Simulation summary

| formula | symmetry | functional | κC/(κP + κC) at 300 K (phonon BTE, HSE06) [%] | anisotropy factor κ_lat(max)/κ_lat(min) at T = 300 K from the BTE with the HSE06 hybrid functional | LTC in the most thermally resistive direction at 300 K from the phonon Boltzmann equation at the HSE06 level [W/m·K] | average phonon linewidth-to-frequency ratio at 300 K from the Boltzmann transport equation with HSE06 [%] | orientationally averaged κph at T = 300 K from the BTE with HSE06 force constants [W/m·K] | HSE06 mean lattice thermal conductivity κ_lat at 300 K including boundary scattering in 20 nm grains [W/m·K] |
|---|---|---|---|---|---|---|---|---|
| YSc(BO3)2 | R-3 | Boltzmann equation in the hybrid HSE06 | 3.33 | 1.20 | 8.47 | 1.57 | 9.58 | 4.08 |